Task: estimate the r²SCAN+U result for BeAl2VO6 [Pna21].
Answer: mass per unit volume 4.03 g/cm³ and energy relative to the most stable decomposition products 8 meV/atom